carbon dangling bond (C on a top-layer Si site, with three C neighbors) near the interface between SiO2 and the polar faces of 4H-SiC (model 4), 4H-SiC(0001) Si-face/SiO2, interface no. 1, 1.1 Å on the semiconductor side by HSE06 hybrid DFT (remark: one site in one model; one charge is only metastable; this method failed its lab check) → trap energy ET − EV for the 0/-1 transition, with EV of 4H-SiC 3.35 eV